DFT results

Task: estimate the r2SCAN + a Boltzmann size-effect model result for tetragonal La1 Pd2 Si2 (space group I4/mmm) ((110) surface orientation, in-plane transport direction orthogonal to [1-11], no grain boundaries, purely diffuse surface scattering) (remark: not checked against measurements; its bulk resistivity comes from a calculation that missed its lab check).
Answer: square-wire resistivity at 295 K and 5 nm linewidth 50.6 micro-ohm cm, square-wire resistivity at 295 K and 10 nm linewidth 35.5 micro-ohm cm and square-wire resistivity at 295 K and 20 nm linewidth 28.0 micro-ohm cm